First-principles data

At the rev-vdW-DF2//r2SCAN+rVV10 level, initially bare Al(111), after adsorbing 7.3 F per nm² (0.83 nm² cell) (remark: a rebuilt layer, which a real surface needn't reach; r2SCAN+rVV10 missed its lab check on level shifts) shows an E_vac − E_F of 4.84 eV and a Φ(modified) − Φ(unmodified) of 0.60 eV.
According to r2SCAN+rVV10 on rescaled r2SCAN geometries, F bound to the Al vacancy in scandium trialuminide (space group Pm-3m) (F adjacent to 1 Al and 2 Sc) (remark: not checked against measurements) has an E_b of interstitial F to the vacancy (no ZPE, E_b > 0 for attraction) of 1.22 eV and an energy released when the vacancy captures an interstitial F atom (positive if exothermic, with r²SCAN zero-point correction) of 1.23 eV.
According to HSE06, an interstitial Si atom in zinc-blende gallium(III) phosphide (in the lowest-energy configuration along its migration path) (remark: a rival form or path lies close; not checked against measurements) has an isotropic elastic dipole in charge state +2 with the Fermi level at the VBM (positive for lattice expansion) of 11.9 eV.
At the rev-vdW-DF2 level, formation of cyclo[CH2CH2CH2CH2CH2CH]* and H* from cyclo[CH2CH2CH2CH2CH2CH2]* on the Ru(10-15) facet shows a TS C···H distance (bond cleavage) of 1.57 angstrom, a magnitude of the TS imaginary frequency with the slab atoms held fixed of 855 1/cm, a q_Bader(ads) at the TS of -0.11 e and a change in forward activation energy on including zero-point energy of -0.21 eV.
At the HSE06 level, oxygen vacancy (V_O) close to the interface between amorphous Al2O3 and amorphous InGaZnO4 (0.6 Å into the amorphous Al2O3 from interface 1, total charge 0, reaction: the O vacancy + H2 → 2 H on its cations) (remark: one path at one site in one model; an end point may not be fully relaxed; may include a change elsewhere in the stack; its electrons have left the vacancy; not checked against measurements) shows a saddle-point energy relative to the neutral site and H2 at infinite separation of 0.10 eV and a final-state energy on the reaction path, measured from the unreacted neutral site and isolated H2 of -0.79 eV.
At the B3LYP-D4/C-PCM with 12 explicit outer waters level, the [SiO2(C6H5O)(OH)]²⁻ dianion in the aqueous phase (tetrahedral, singlet, ligand bound by 1 phenolic O; ligand, in any protonation state: phenolate) shows a mean bond length from Si to the ligand's phenolic O of 1.696 Å, an average Si=O bond length of 1.601 angstrom, a mean Si–O(hydroxido) bond length of 1.674 angstrom, a number of hydrogen bonds accepted from the solute by outer-shell water molecules of 1 and a number of hydrogen bonds donated to the solute by outer-shell water molecules of 7.
At the PBEsol level, the band of the rock of CH3 bonded to C (mixed with the C-C stretch of CH3 bonded to C; rock of CH3 bonded to N; the 2nd highest in wavenumber of 4 such; 4 modes per cell) at the reacting site after the step Si-H* + Hf(NEtMe)4 → Si-Hf(NEtMe)3* + HNEtMe on Si(100)-(2×1), with one H on each dimer atom (1.2 nm² cell) (remark: not checked against measurements; the product may have lower forms) shows an I_IR per cell (E ⊥ surface) of 1.8 km/mol.
According to r2SCAN, a Ga atom (bonded to 5 O; 3.72 Å from the defect) at interstitial H (charge -1; as a hydroxyl; nearest metals Ga at 2.4 Å, In at 2.5 Å, Ga at 3.0 Å, In at 3.3 Å and Ga at 3.3 Å) in amorphous In-Ga-Zn-O (In:Ga:Zn = 1:2:1) (remark: not checked against measurements; a learned potential made the glass; metals trap two of the electrons, and in HSE06 such forms are almost never as stable as charge +1; includes a lasting rearrangement of the glass; without the cell's charged background, about 0.2 eV higher per unit of positive charge; with the core hole its sign may differ) has an initial-state gallium 1s core-electron binding energy minus its mean value in the film without defects of -0.28 eV and a Ga 1s BE shift (initial state only, same atom, defective minus pristine) of -0.03 eV.
At the PBEsol on HSE06 geometries level, a Zn vacancy defect in indium gallium zinc oxide (space group P2/m) (row-wise ordering of Ga and Zn, pseudo-C1 defect with charge q = +1 and electron spin S = 1/2) (remark: the state is in doubt) shows a total net spin on gallium atoms of 0.00 electrons, a total net spin on indium atoms of 0.01 electrons, a total net spin on oxygen atoms of 0.97 electrons and a total net spin on zinc atoms of 0.03 electrons.
At the HSE06 level, an O₂Si≡Si• centre near the SiO2/Si(001) interface, model 2 (0.9 Å into the a-SiO2 from interface 1) (remark: one site in one model; one charge is only metastable; the defect moves or rebonds away from this site; a nearby site is lower; a lower state of another sort isn't counted; this method missed its lab check) shows a defect level (+1/0) above E_V of silicon of 1.75 eV, an E_c − E(+1/0), Si of -0.62 eV, a Fermi level above the amorphous SiO2 VBM at which charge states +1 and 0 have equal formation energy of 5.51 eV, an E_CBM(a-SiO2) − ε(+1/0) of 1.96 eV, a defect level (+1/-1) above E_V of silicon of 1.53 eV and an E_c − E(+1/-1), Si of -0.40 eV.
At the ωB97M-V/SMD//B3LYP-D4 level, the oxidation of SiH2(OH)–GeH3 (SiGe model cluster) at the Si–Ge bond by CH3COOOH(aq) (stepwise oxidation mechanism, 3 additional explicit waters, etchant concentration 1 mol/L) (remark: this method missed its lab check) shows a reactant-complex free energy at 25 °C, referenced to the free reactants of 16.9 kJ mol⁻¹, a first transition-state Gibbs energy referenced to infinitely separated reactants (silicon–oxygen bond formation and 2 hydrogen transfers, 25 °C) of 69.9 kJ mol⁻¹, a free energy of intermediate 1 (adduct) at 25 °C with respect to the separated reactants of 66.2 kJ mol⁻¹, a G_rel of intermediate 2 (adduct, 25 °C, reference: reactants at infinite separation) of 29.1 kJ mol⁻¹, a Gibbs energy of the third transition state relative to the separated reactants (Si-O forms, Ge-O forms, Si-Ge breaks and O-O breaks, 25 °C) of 81.2 kJ/mol and a free energy of the product complex with respect to the isolated reactants at 25 °C of -448.1 kJ mol⁻¹.
At the ωB97M-V//ωB97X-D3(BJ) level, gaseous MoCpH2⁺ (rearranged, cation of: (cyclopentadienyl)dihydridomolybdenum) shows a ground-state 2S + 1 value of 3.